Calculated properties

When gallium substituting for hafnium neighboring an oxygen monovacancy in HfZrO4 (space group Pc) (on the O site with 2 Hf + 1 Zr neighbours at a mean 2.11 Å, net spin 0 μB at charge +1 and 1 μB at charge 0, in a metastable form at charge +1) is calculated with r2SCAN + one-dimensional multiphonon theory with HSE06 coupling (remark: one charge is never the lowest (negative U); from an extrapolated curve; near or past the s-wave limit, so it only shows fast capture; such values missed their lab check badly, and real capture can be far faster), the direct NMP electron capture cross section, 300 K, charge state +1 is 4e-14 cm².

We ran HISS + one-dimensional multiphonon theory with HSE06 coupling on substitutional tellurium neighboring substitutional tellurium in diamond cubic Si (net spin 1 μB at charge +1 and 0 μB at charge 0) (remark: depends on the cell's size; other routes probably dominate; such values missed their lab check badly, and real capture can be far faster) and found that its direct NMP electron capture cross section, 300 K, charge state +1 is 2.4e-14 cm².

We ran DD-r2SCAN + one-dimensional multiphonon theory with HSE06 coupling on lithium substituting for gallium neighboring sulfur substituting for nitrogen in hexagonal GaN (net spin 1 μB at charge 0 and 0 μB at charge -1) (remark: the carrier changes its orbital on the way; from an extrapolated curve; near or past the s-wave limit, so it only shows fast capture; such values missed their lab check badly, and real capture can be far faster) and found that its σ_p(T = 300 K) for direct multiphonon capture of a hole at a defect of charge -1 is 1.3e-13 cm².

When vanadium substituting for zirconium in monoclinic ZrO2 (space group P21/c) (net spin 1 μB at charge 0 and 2 μB at charge -1) is calculated with r2SCAN + one-dimensional multiphonon theory with HSE06 coupling (remark: such values missed their lab check badly, and real capture can be far faster), the direct NMP electron capture cross section, 300 K, charge state 0 is 1.2e-16 cm².

When Hf on Al's site next to interstitial H in α-Al2O3 (space group R-3c) (net spin 0 μB at charge +2 and 1 μB at charge +1, in a metastable form at charge +1) is calculated with HSE06 + one-dimensional multiphonon theory (remark: one charge is never the lowest (negative U); the pair isn't bound at some charges; from an extrapolated curve; such values missed their lab check badly, and real capture can be far faster), the direct NMP electron capture cross section, 300 K, charge state +2 is 4.7e-14 cm², the direct NMP electron capture cross section, 150 K, charge state +2 is 9.1e-14 cm², the direct NMP electron capture cross section, 450 K, charge state +2 is 3.2e-14 cm², the C_n (300 K, direct multiphonon capture, defect charge q = +2 before capture) is 8.8e-07 cm³/s and the apparent activation energy for thermally activated electron capture, from σ_n(T) near 300 K, capture at charge +2 is -0.02 eV.

We ran HISS + one-dimensional multiphonon theory with HSE06 coupling on technetium substituting for silicon in α-quartz SiO2 (net spin 3 μB at charge 0 and 4 μB at charge -1) (remark: from an extrapolated curve; other routes probably dominate; depends on where the coupling is taken; such values missed their lab check badly, and real capture can be far faster) and found that its direct NMP electron capture cross section, 300 K, charge state 0 is 1.8e-23 cm².

We ran HSE06 + one-dimensional multiphonon theory on osmium substituting for gallium in beta-Ga2O3 (on the Ga site with 6 O neighbours at a mean 2.00 Å, net spin 3 μB at charge +2 and 2 μB at charge +1) (remark: other routes probably dominate; depends on where the coupling is taken; such values missed their lab check badly, and real capture can be far faster) and found that its direct NMP electron capture cross section, 300 K, charge state +2 is 4e-19 cm², its direct NMP electron capture cross section, 150 K, charge state +2 is 1.8e-19 cm², its direct NMP electron capture cross section, 450 K, charge state +2 is 1.5e-18 cm², its C_n (300 K, direct multiphonon capture, defect charge q = +2 before capture) is 9e-12 cm³/s and its apparent activation energy for thermally activated electron capture, from σ_n(T) near 300 K, capture at charge +2 is 0.07 eV.

We ran DD-r2SCAN + one-dimensional multiphonon theory with HSE06 coupling on O on C's site next to a vacancy of C in 4H-SiC (space group P63mc) (on the hexagonal site of C and the quasi-cubic site of C, net spin 0 μB at charge +2 and 1 μB at charge +1) (remark: from an extrapolated curve; other routes probably dominate; such values missed their lab check badly, and real capture can be far faster) and found that its direct NMP electron capture cross section, 300 K, charge state +2 is 1.7e-23 cm².

We ran HSE06 + one-dimensional multiphonon theory on Si on Hf's site next to Si on Hf's site in monoclinic HfO2 (space group P21/c) (net spin 1 μB at charge -1 and 0 μB at charge -2) (remark: one charge is never the lowest (negative U); such values missed their lab check badly, and real capture can be far faster) and found that its direct NMP electron capture cross section, 300 K, charge state -1 is 9.7e-17 cm², its direct NMP electron capture cross section, 150 K, charge state -1 is 2.7e-17 cm², its direct NMP electron capture cross section, 450 K, charge state -1 is 1.6e-16 cm², its C_n (300 K, direct multiphonon capture, defect charge q = -1 before capture) is 9.1e-10 cm³/s and its apparent activation energy for thermally activated electron capture, from σ_n(T) near 300 K, capture at charge -1 is 0.04 eV.

We ran HISS + one-dimensional multiphonon theory with HSE06 coupling on B on Al's site next to a vacancy of N in wurtzite AlN (space group P63mc) (net spin 0 μB at charge +1 and 1 μB at charge 0) (remark: other routes probably dominate; such values missed their lab check badly, and real capture can be far faster) and found that its direct NMP electron capture cross section, 300 K, charge state +1 is 3.7e-17 cm².